Compound, Space group, Method, Remark, Result
LiBS2, "I-42d, no. 122", ensemble Monte Carlo (on r²SCAN's valleys corrected by HSE06), -, electron drift velocity reduction from E_peak to 2E_peak 23 %; peak electron drift velocity 2.03 10⁷ cm/s; applied field needed to bring electrons to 90% of their highest drift velocity 130 kV/cm; electron mobility parallel to the electric field (Monte Carlo) 380 cm²/(V s); field E_peak of maximum electron drift velocity 180 kV/cm; ensemble-averaged electron energy at a field strength of 100 kV/cm 0.092 eV
Cu3PSe3S, "Cm, no. 8", ensemble Monte Carlo (on r²SCAN's valleys corrected by HSE06), -, electron drift velocity reduction from E_peak to 2E_peak 3 %; peak electron drift velocity 0.55 10⁷ cm/s; applied field needed to bring electrons to 90% of their highest drift velocity 29 kV/cm; electron mobility parallel to the electric field (Monte Carlo) 360 cm²/(V s); ensemble-averaged electron energy at a field strength of 100 kV/cm 0.148 eV; electron v_avg from x = 0 to 50 nm under an applied field of 100 kV/cm 0.63 10⁷ cm/s
SrHg2Se2S, "Cmc21, no. 36", ensemble Monte Carlo (on r²SCAN's valleys corrected by HSE06), "with imaginary phonons left out, with the atoms held under strain", electron drift velocity reduction from E_peak to 2E_peak 33 %; peak electron drift velocity 0.96 10⁷ cm/s; applied field needed to bring electrons to 90% of their highest drift velocity 46 kV/cm; electron mobility parallel to the electric field (Monte Carlo) 200 cm²/(V s); field E_peak of maximum electron drift velocity 61 kV/cm; ensemble-averaged electron energy at a field strength of 100 kV/cm 0.549 eV
Cu3TaSe2S2, "Cmm2, no. 35", ensemble Monte Carlo (on r²SCAN's valleys corrected by HSE06), -, electron drift velocity reduction from E_peak to 2E_peak 11 %; peak electron drift velocity 0.37 10⁷ cm/s; applied field needed to bring electrons to 90% of their highest drift velocity 94 kV/cm; electron mobility parallel to the electric field (Monte Carlo) 75 cm²/(V s); ensemble-averaged electron energy at a field strength of 100 kV/cm 0.083 eV; electron v_avg from x = 0 to 50 nm under an applied field of 100 kV/cm 0.35 10⁷ cm/s
AgZn2GaSe4, I-42m, ensemble Monte Carlo (on r²SCAN's valleys corrected by HSE06), -, electron drift velocity reduction from E_peak to 2E_peak 35 %; peak electron drift velocity 1.84 10⁷ cm/s; applied field needed to bring electrons to 90% of their highest drift velocity 18 kV/cm; electron mobility parallel to the electric field (Monte Carlo) 1100 cm²/(V s); field E_peak of maximum electron drift velocity 23 kV/cm; ensemble-averaged electron energy at a field strength of 100 kV/cm 1.122 eV
BaSrZnP2, "Cmc21, no. 36", ensemble Monte Carlo (on r²SCAN's valleys corrected by HSE06), -, electron drift velocity reduction from E_peak to 2E_peak 26 %; peak electron drift velocity 1.47 10⁷ cm/s; applied field needed to bring electrons to 90% of their highest drift velocity 55 kV/cm; electron mobility parallel to the electric field (Monte Carlo) 320 cm²/(V s); field E_peak of maximum electron drift velocity 76 kV/cm; ensemble-averaged electron energy at a field strength of 100 kV/cm 0.323 eV
Cu2MgSiS4, "Pmn21, no. 31", ensemble Monte Carlo (on r²SCAN's valleys corrected by HSE06), -, electron drift velocity reduction from E_peak to 2E_peak 23 %; peak electron drift velocity 1.18 10⁷ cm/s; applied field needed to bring electrons to 90% of their highest drift velocity 34 kV/cm; electron mobility parallel to the electric field (Monte Carlo) 520 cm²/(V s); field E_peak of maximum electron drift velocity 50 kV/cm; ensemble-averaged electron energy at a field strength of 100 kV/cm 0.212 eV
Ga2TeSe2, "I41md, no. 109", ensemble Monte Carlo (on r²SCAN's valleys corrected by HSE06), -, electron drift velocity reduction from E_peak to 2E_peak 13 %; peak electron drift velocity 0.55 10⁷ cm/s; applied field needed to bring electrons to 90% of their highest drift velocity 71 kV/cm; electron mobility parallel to the electric field (Monte Carlo) 100 cm²/(V s); ensemble-averaged electron energy at a field strength of 100 kV/cm 0.098 eV; electron v_avg from x = 0 to 50 nm under an applied field of 100 kV/cm 0.56 10⁷ cm/s